Simulation summary

r²SCAN predicts that interfacial diffusion of W along the Ti-terminated Ir(111)–TiN(111) coincidence boundary (matched at 16:13 surface cells, rotated by 13.9°, TiN strained by 0.8% and 0.8%) (remark: this method missed its lab check; an idealized interface) has an energy of the substitutional W above the most stable state of W there of 0.00 eV.

RPBE gives W diffusion along the Σ7(321)[1̄11] STGB in fcc Ir (remark: the same calculation in r2SCAN missed its lab check) an energy of the substitutional W above the most stable state of W there of 0.00 eV and an energy of the pair of substitutional W and a vacancy on Ir sites above the most stable state of W there of 1.23 eV.